Calculated properties

orthorhombic ZrHfScN<sub>3</sub> (No. 44), elements: metals / DFT-r2SCAN / minimum site-exchange energy of two unlike atoms 0.00 eV